First-principles data

Calculations on Tl4OsO5 (No. 79) with r²SCAN + spin-orbit coupling yield a VB spin splitting of 63 meV, a spin-orbit-induced spin splitting in the conduction band of 140 meV and a conduction-band spin-splitting coefficient α of 0.62 eV Å.
Calculations on Li2TlAgCl6 (R3) with r²SCAN + spin-orbit coupling yield a VB spin splitting of 29 meV, a k-linear spin-splitting coefficient of the valence band of 0.27 eV Å and a spin-orbit-induced spin splitting in the conduction band of 0.00 meV.
With r²SCAN + spin-orbit coupling, we obtain for Li2ZnAt4 (I-42m) a VB spin splitting of 3 meV, a k-linear spin-splitting coefficient of the valence band of 0.13 eV Å, a spin-orbit-induced spin splitting in the conduction band of 6 meV and a conduction-band spin-splitting coefficient α of 0.32 eV Å.
Calculations on GaSnCl3 (No. 148) with r²SCAN + spin-orbit coupling yield a VB spin splitting of 0.00 meV, a k-linear spin-splitting coefficient of the valence band of 0.00 eV Å, a spin-orbit-induced spin splitting in the conduction band of 0.00 meV and a conduction-band spin-splitting coefficient α of 0.00 eV Å.